crystal	space group	case	method	remark	result	lab value
ScI3	-	sheet	DFT-HSE06	-	calculated widest gap near the Fermi level 3.352 eV; calculated gap between filled and empty levels 3.352 eV	-
MgCd3Zn2O6	R3	Hg substituting for Cd, 1 in 12	mBJ	-	calculated widest gap near the Fermi level 1.935 eV; calculated gap between filled and empty levels 1.935 eV	-
ZnTl₂SiTe₄	I4̄2m	-	DFT-r2SCAN	-	calculated widest gap near the Fermi level 0.852 eV; calculated gap between filled and empty levels 0.852 eV	-
Cd₅S₃Se₂	Immm	V_{S}× center (site 1 of 2), 30-atom host supercell	DFT-r2SCAN	-	calculated widest gap near the Fermi level 0.314 eV; calculated gap between filled and empty levels 0.000 eV	-
AlTi₂BaO₆	Cm	V_{Ti}× center (5-fold site), 30-atom host supercell	HSE12	-	calculated widest gap near the Fermi level 1.917 eV; calculated gap between filled and empty levels 1.512 eV; net spin moment of the cell 1 μB; largest spin moment on one atom 0.424 μB	-
GaB4As5	Cm	-	DFT-r2SCAN	-	calculated widest gap near the Fermi level 0.681 eV; calculated gap between filled and empty levels 0.681 eV	-
NbHf₂ScO₈	I4̄	Sc_{Hf}× center (8-fold site), 24-atom host supercell	DSH	doubtful: the run may have ended in a false, metastable or unconverged electronic or spin state	calculated widest gap near the Fermi level 4.580 eV; calculated gap between filled and empty levels 0.000 eV; net spin moment of the cell 0.250 μB; largest spin moment on one atom 0.227 μB	-
tetragonal HfSrO₃	-	In_{Sr} center, site fraction 1/8	DFT-r2SCAN	-	calculated widest gap near the Fermi level 2.074 eV; calculated gap between filled and empty levels 0.571 eV	undoped HfSrO3 (cubic perovskite, Pm-3m): band gap 6.1 eV
ZrSrTeO₆	P312	-	DFT-r2SCAN	-	calculated widest gap near the Fermi level 3.420 eV; calculated gap between filled and empty levels 3.420 eV	-
AlGaIn₂As₄	P3m1	Mg_{In} center (site 1 of 2), site fraction 1/8	DFT-r2SCAN	-	calculated widest gap near the Fermi level 0.472 eV; calculated gap between filled and empty levels 0.000 eV	-
TiVO3	R-3	-	LC-ωPBE	-	calculated widest gap near the Fermi level 7.530 eV; calculated gap between filled and empty levels 7.530 eV; largest spin moment on one atom 2.364 μB	-
CdI2-type HfS₂	-	-	PBEsol+U+SOC	-	calculated widest gap near the Fermi level 0.940 eV; calculated gap between filled and empty levels 0.940 eV	band gap 1.9 eV